First-principles data

crystal, space group, case, lab value, functional, remark, result
GeTiO3, P4mm, -, -, PBEsol, -, V/N 12 Å3/atom
tetragonal SnGe2O3, #139, -, -, SevenNet-0 (machine-learned potential), -, E_form -0.9 eV atom⁻¹
orthorhombic WReMoNbS8, #25, under biaxial strain of +2% in the (010) plane, -, LDA, -, V/N 17 Å3/atom
tetragonal WMoO6, #99, under biaxial strain of -1.6% in the (001) plane, -, PBE, -, lowest optical phonon frequency at Γ (imaginary shown as negative) -383.2 cm⁻¹
hexagonal SbVS4, #187, magnetic ordering: ferromagnetic, -, PBE+D3(BJ), -, E_form -0.4 eV atom⁻¹
monoclinic MoW2Nb, #10, "(001) in-plane biaxial strain of +2%, no out-of-plane cell relaxation", -, PBE, -, computed band gap 0.0 eV
monoclinic Ti6CN5, #10, [010] axis strained uniaxially by +1.5%, -, GFN1-xTB (tight binding), -, strain-induced change in total energy 2.063 meV/atom; longitudinal stress in uniaxial tension (+) or compression (−) 4.017 GPa
La2S3, Pnma, +1% biaxial strain in the (001) plane, "unstrained La2S3 (γ, Th3P4-defect structure, I-43d): optical gap 2.8 eV", LDA, -, "computed direct gap Eg,dir 0.752 eV"
orthorhombic NbTaO4, #65, -, -, PBEsol, without LO-TO splitting, highest phonon wavenumber at q = 0 (without LO–TO splitting) 666 cm⁻¹
rhombohedral TlMg4Sb, #166, -, -, PET-OMAD-S (machine-learned potential), -, V/N 26 Å3/atom
MoSi7C8, R3m, "+1% uniaxial strain along [0001], other dimensions held", -, GFN1-xTB (tight binding), -, electronic density of states near the Fermi level (within about 0.4 eV) 0.126 states/eV per atom
monoclinic SnTiZr2S8, #12, "C2/m-type order, 67% pairs of dissimilar atoms", -, PBE, -, V/N 23 Å3/atom